Calculated properties

rhombohedral PbNiSr$_{3}$O$_{6}$ [No. 167], fluorine at the oxygen position, 1 in 24 by PBEsol+DMFT -> largest lasting moment of a d shell in the paramagnet 1.864 μB, largest instantaneous moment of a d shell 1.903 μB
tetragonal ZnNiPt$_{2}$ (1 0 0) surface [No. 139], 7.8 Å film by PBEsol+DMFT -> largest lasting moment of a d shell in the paramagnet 0.738 μB, largest instantaneous moment of a d shell 1.057 μB, mass enhancement of the quasiparticles 2.292
α-vanadium pentoxide, rhodium at the vanadium position, 1 in 8 by PBEsol+DMFT -> largest lasting moment of a d shell in the paramagnet 0.026 μB, largest instantaneous moment of a d shell 1.295 μB
cubic Co$_{6}$Ti$_{2}$B (1 1 1) surface [No. 225], 8.4 Å film by PBEsol+DMFT -> largest lasting moment of a d shell in the paramagnet 0.495 μB, largest instantaneous moment of a d shell 1.616 μB, mass enhancement of the quasiparticles 1.744
MnFeSi2 [P4/mmm], neutral Fe vacancy, 32-atom cell by PBEsol+DMFT -> largest lasting moment of a d shell in the paramagnet 0.450 μB, largest instantaneous moment of a d shell 1.815 μB
tetragonal Sn$_{2}$Co$_{2}$Ca (1 0 0) surface [No. 139], 6.3 Å film by PBEsol+DMFT -> largest lasting moment of a d shell in the paramagnet 0.995 μB, largest instantaneous moment of a d shell 1.644 μB, mass enhancement of the quasiparticles 2.367
tetragonal GaNiPdMn [No. 119] by PBEsol+DMFT -> largest lasting moment of a d shell in the paramagnet 3.687 μB, largest instantaneous moment of a d shell 3.812 μB
HfMnInS3 [Cmcm], neutral In vacancy, 36-atom cell by PBEsol+DMFT (remark: not the ground state) -> largest lasting moment of a d shell in the paramagnet 3.870 μB, largest instantaneous moment of a d shell 3.967 μB